formula & system & method & remark & impurity segregation energy from substitutional solution in bulk copper, energetically most favourable site (negative if bound) [eV] \\
\hline
Pd at the Σ5 (210)[001] symmetric tilt grain boundary in fcc Cu & one solute atom per 0.86 nm² & DFT (PBEsol) & the same calculation in r2SCAN missed its lab check & -0.32 \\